TaTiNb4Mo6 [Cmmm], 1 + 1 superlattice / DFT-PBEsol / E_form -0.1 eV atom⁻¹
monoclinic HfZrTi2Te8 [P2/m, monoclinic], 2 + 2 superlattice / HSE06+D3(BJ) (remark: doubtful: it includes the strain energy of another functional's geometry) / E_form -0.9 eV atom⁻¹
Ta2Mo2CoIrRh2 [Pmmm], 2 + 2 superlattice / PET-OMat-S (machine-learned potential) / E_form -0.3 eV atom⁻¹
monoclinic Na2RhSbSe4 [P21/m, monoclinic], 2 + 2 superlattice / DFT (r2SCAN) / E_form -0.7 eV atom⁻¹
rhombohedral CaTiSb2 [R-3m, rhombohedral] / vdW-DF (remark: doubtful: it includes the strain energy of another functional's geometry) / E_form -0.7 eV atom⁻¹
Hg4SrBi2 [R-3m] / PET-OMAD-S (machine-learned potential) / E_form -0.3 eV atom⁻¹
trigonal HfRh2AsP [P3m1, trigonal], 3 + 3 superlattice / DFT-PBEsol / E_form -0.8 eV atom⁻¹
Ag2SnAsP [P2/m], 1 + 1 superlattice / SevenNet-0 (machine-learned potential) / E_form 0.1 eV atom⁻¹
CsKAgF5 [Pmmm], 1 + 1 superlattice / PET-MAD-S 1.6 (machine-learned potential) / E_form -2.2 eV atom⁻¹
trigonal YBiO3 [P-3m1, trigonal], 2 + 2 superlattice / DFT (LDA) (remark: doubtful: it includes the strain energy of another functional's geometry) / E_form -2.6 eV atom⁻¹
tetragonal CoSiGe [P4/mbm, tetragonal], 1 + 1 superlattice / hybrid DFT (HSE06) (remark: doubtful: it includes the strain energy of another functional's geometry) / E_form 0.0 eV atom⁻¹
rhombohedral LaPrCu2O6 [R32, rhombohedral], 1 + 1 superlattice / SevenNet-l3i5 (machine-learned potential) / E_form -2.0 eV atom⁻¹
hexagonal BaAgBi [P63/mmc, hexagonal] / PBEsol+D3(BJ) (remark: doubtful: it includes the strain energy of another functional's geometry) / E_form -0.7 eV atom⁻¹
monoclinic Cs2NiRhS4 [P2/m, monoclinic], 3 + 3 superlattice / PET-OMat-S (machine-learned potential) / E_form -0.6 eV atom⁻¹
rhombohedral TiNi2Al2 [R3m, rhombohedral] / DFT-PBEsol / E_form -0.3 eV atom⁻¹
orthorhombic YAsTe [Pnma, orthorhombic] / r2SCAN+rVV10 (remark: doubtful: it includes the strain energy of another functional's geometry) / E_form -1.4 eV atom⁻¹